Computed values

| Compound | Space group | System | Functional | Remark | Interaction energy of the pair (negative for attraction) [eV] |
|---|---|---|---|---|---|
| As3Cd6P9Si5Sn | P1 | dopants close together | HISS | doubtful: it includes the strain energy of another functional's geometry | 0.033 |
| Pd-Pt-Au compound Pd13Pt2Au18 | P1 | intermediate pair configuration | HSE06 | doubtful: it includes the strain energy of another functional's geometry | 0.182 |
| AsPt4S6Se5Zr2 | Cm | dopants close together | GFN1-xTB (tight binding) | doubtful: it includes the strain energy of another functional's geometry | 0.355 |
| PdPt11Te6 (palladium platinum telluride) | Cm | intermediate pair configuration | r2SCAN+SOC | doubtful: it includes the strain energy of another functional's geometry | 0.272 |
| Mn3Ir2Pt10Ga | Pmm2 | close pair | MACE-MPA-0 (machine-learned potential) | - | -0.080 |
| AsCd3Se3Te5Zn6 | Cm | intermediate pair configuration | HSE06 | doubtful: it includes the strain energy of another functional's geometry | -0.094 |
| Nb9Bi2S16 (niobium bismuth sulfide) | Cm | intermediate pair configuration | rMS-RPBEl | doubtful: it includes the strain energy of another functional's geometry | 0.219 |
| Hf-Zr-Al compound HfZr5Al6 | Imm2 | dopants close together | r2SCAN+SOC | doubtful: it includes the strain energy of another functional's geometry | 0.003 |
| Al2In2N7OSc4 | R3m | far configuration | vdW-DF-cx | doubtful: it includes the strain energy of another functional's geometry | 0.492 |
| Hf13Re2Te10 (hafnium rhenium telluride) | P1 | dopants close together | TM | doubtful: it includes the strain energy of another functional's geometry | 1.444 |
| Sc-Zn-Pt compound Sc4ZnPt7 | Imm2 | intermediate pair configuration | r2SCAN+SOC | doubtful: it includes the strain energy of another functional's geometry | 0.530 |
| Mg2NS5Zn4 | Pc | far configuration | PET-MAD-S 1.6 (machine-learned potential) | - | 0.171 |
| Y-Cu-Pd-Au compound Y9Cu2Pd22Au3 | P1 | intermediate pair configuration | r²SCAN | doubtful: the reference from which the result counts may be unsound | 0.023 |
| CCu4Se7Sn2Zn2 | Cm | far configuration | PET-OMAD-S (machine-learned potential) | - | 0.008 |
| P2Se13Sn12Sr3 | P1 | far configuration | HSE06 | doubtful: it includes the strain energy of another functional's geometry | -0.226 |
| Ti9Sc2Al25 | Cm | close pair | HSE06 | doubtful: it includes the strain energy of another functional's geometry | 0.568 |